Computed values

LDA (VWN) run on CuNi3 in Pm-3m, at 2 GPa (remark: doubtful) finished: electronic density of states near the Fermi level (within about 0.2 eV) = 1.301 states/eV per atom, spin polarization near EF = -43.66 %